DFT results

B2AlP2As (P3m1), uniaxial strain ε = -1.2% along [0001] by PBE → mean transverse strain 0.205 %
MoZrS4 (P2/m) by optB88-vdW → density of states within about 0.2 eV of the Fermi level 0.664 states/eV per atom
NbTiSr2O6 (I4/m), +2% strain along the [100] axis, no transverse cell relaxation by PBEsol → calculated band gap 0.00 eV
Al6Co2Ir (P4/mmm), under 4 GPa pressure by r2SCAN → density of states within about 0.2 eV of the Fermi level 0.358 states/eV per atom